DFT results

1. the second intermediate in the aqueous cleavage of the B-O bond of BF2-OSi(OH)3 (a cluster model of borosilicate glass) by acid hydrolysis with H3O⁺, 3 further explicit waters, etchant at 1 mol/L, associative path; at this point: adduct: B3LYP-D4/C-PCM d(B–O) for the bond to the leaving group 1.526 Å
2. surface step WCl* + H* → W* + HCl* on the W(110) surface: RPBE//rev-vdW-DF2 (remark: this method puts whole depositions too far uphill) ΔE of reaction with adsorbates at infinite separation 2.50 eV